First-principles data

Q: What does PET-OMat-S (machine-learned potential) give for TiRh2Ge2 in I4/mmm, tetragonal (+2% biaxial strain parallel to (001))?
A: The energy relative to the unstrained cell is 7.244 meV/atom and the mean in-plane stress, positive in tension is 3.392 GPa.

Task: estimate the MACE-MPA-0 (machine-learned potential) result for TiRhAs in F-43m, cubic (+2% [111] uniaxial strain).
Answer: energy relative to the unstrained cell 2.708 meV/atom and uniaxial stress, positive in tension 2.519 GPa

Q: What does r²SCAN give for In2Al2NP3 in Pmm2 (+3% uniaxial strain along [010], other dimensions held)?
A: The energy relative to the unstrained cell is 9.411 meV/atom and the uniaxial stress, positive in tension is 4.883 GPa.

Task: estimate the SevenNet-0+D3(BJ) (machine-learned potential) result for α-Zn2V2O7 in C2/c, monoclinic (-0.5% [001] uniaxial strain).
Answer: energy relative to the unstrained cell 0.099 meV/atom and uniaxial stress, positive in tension -0.462 GPa

Q: What does r²SCAN give for Rh2O3(II)-type In2O3 (+1.5% strain along the [010] axis, no transverse cell relaxation)?
A: The energy relative to the unstrained cell is 2.547 meV/atom and the uniaxial stress, positive in tension is 4.369 GPa.

Task: estimate the GGA-PBEsol result for hexagonal-diamond Ge in P63/mmc, hexagonal (-1% [1-100] uniaxial strain).
Answer: energy relative to the unstrained cell 0.916 meV/atom and uniaxial stress, positive in tension -1.293 GPa

Task: estimate the SevenNet-l3i5 (machine-learned potential) result for β-Sn in I41/amd, tetragonal (+0.5% [100] uniaxial strain).
Answer: energy relative to the unstrained cell 0.109 meV/atom and uniaxial stress, positive in tension 0.245 GPa

Q: What does AM05 give for Mg2Cd3S5 in R3m (+0.75% biaxial strain in the (0001) plane)?
A: The energy relative to the unstrained cell is 0.860 meV/atom and the mean in-plane stress, positive in tension is 0.735 GPa.

Task: estimate the rev-vdW-DF2 result for Ga2Te3 in I41md, tetragonal (-1.5% biaxial strain parallel to (001)).
Answer: energy relative to the unstrained cell 3.273 meV/atom and mean in-plane stress, positive in tension -0.946 GPa

Task: estimate the PET-MAD-S 1.6 (machine-learned potential) result for Ga3AlN4 in I-42m (-1.2% biaxial strain in the (001) plane).
Answer: energy relative to the unstrained cell 2.851 meV/atom and mean in-plane stress, positive in tension -3.470 GPa

Task: estimate the r2SCAN+rVV10+SOC result for Cd3HgS2Te2 in P3m1, trigonal (-1% [0001] uniaxial strain).
Answer: energy relative to the unstrained cell 0.536 meV/atom and uniaxial stress, positive in tension -0.576 GPa

Task: estimate the vdW-DF3-opt2 result for CaAl2S4 in R-3m, rhombohedral (applied [1-100]–[0001] shear of +1.5%).
Answer: energy relative to the unstrained cell 0.228 meV/atom and shear stress 0.221 GPa

Task: estimate the r²SCAN result for Si3GeSn2 in I-4m2, tetragonal (+3% biaxial strain parallel to (001)).
Answer: energy relative to the unstrained cell 16.15 meV/atom and mean in-plane stress, positive in tension 3.345 GPa

Task: estimate the r²SCAN result for PbTiO3 in P21/m, monoclinic (-3% biaxial strain parallel to (100)).
Answer: energy relative to the unstrained cell 6.509 meV/atom and mean in-plane stress, positive in tension -2.211 GPa

Q: What does PET-OMAD-S (machine-learned potential) give for InGa6As5Sb2 in Imm2, orthorhombic (+2% biaxial strain parallel to (001))?
A: The energy relative to the unstrained cell is 4.787 meV/atom and the mean in-plane stress, positive in tension is 1.501 GPa.

Task: estimate the PET-OMat-S (machine-learned potential) result for Ba2V3O9 in P21, monoclinic (+2.25% strain along the [001] axis, no transverse cell relaxation).
Answer: energy relative to the unstrained cell 2.976 meV/atom and uniaxial stress, positive in tension 2.586 GPa